Crystal & Symmetry & System & Functional & Remark & Result \\
\hline
orthorhombic Hf2WSi6 & C222 & - & r2SCAN & - & volume per atom 15 Å^3/atom \\
PdCu3 & I4/mmm & - & r2SCAN & - & electronic DOS in a window of about ±0.2 eV centered on the Fermi energy 0.315 states/eV per atom; avg. Fermi velocity v_F 8.347 10⁵ m/s; polarization-averaged intraband plasma energy 7.260 eV; basal-plane Drude plasma energy ħω_p 7.032 eV; unscreened plasma frequency along c 7.696 eV; direction-averaged ρλ 8.693 10⁻¹⁶ Ω m² \\
B6C & R-3m & - & vdW-DF-C09 & - & electronic DOS in a window of about ±0.4 eV centered on the Fermi energy 0.163 states/eV per atom \\
rhombohedral NaLaIn2Cl6 & R3 & - & PET-MAD-S 1.6 (machine-learned potential) & - & elastic modulus C44 8.06 GPa; ν_VRH 0.307; polycrystalline longitudinal elastic wave velocity v_l 2.712 km s⁻¹; polycrystalline transverse sound velocity 1.432 km s⁻¹; θ_D from the mean sound velocity 150.2 K \\
Cd4SSe3 & R3m & +1% biaxial strain in the (0001) plane & HSE06 & - & calculated energy gap 1.5 eV \\
SiH3Cl & Pmn21 & - & rVV10 & without LO-TO splitting & highest Γ-point phonon frequency 2223 cm⁻¹ \\
hexagonal Sn2CGe & P63mc & (10-10) biaxial strain, ε = -1.2% & OFR2 & - & electronic DOS in a window of about ±0.2 eV centered on the Fermi energy 0.179 states/eV per atom \\
trigonal Be3Hg3S4Se2 & P3m1 & - & PET-OMAD-S+D3(BJ) (machine-learned potential) & - & volume per atom 19 Å^3/atom \\
hexagonal LiBeAs & P63/mmc & - & PBEsol & - & E_form -0.4 eV per atom \\
NaGaSnO4 & I-4 & - & r2SCAN & - & E_form -1.8 eV per atom \\
rhombohedral MoWO3 & R3c & - & MS2 & doubtful: it includes the strain energy of another functional's geometry & E_form -1.7 eV per atom \\
In2Se & P-3m1 & - & HSE06 & doubtful: it includes the strain energy of another functional's geometry & E_form -0.3 eV per atom \\
rhombohedral SnPb4Se4Te & R3m & - & LDA & without LO-TO splitting & highest Γ-point phonon frequency 153 cm⁻¹ \\
chi-WCo3 & - & (0001) biaxial strain, ε = -3% & HSE06 & - & net spin moment 0.6 μB per atom \\
tetragonal Sr2PdAg & P4/mmm & - & r2SCAN & - & volume per atom 28 Å^3/atom \\
tetragonal Al4PNSb2 & P-4m2 & - & r2SCAN & - & electronic DOS in a window of about ±0.2 eV centered on the Fermi energy 0.071 states/eV per atom \\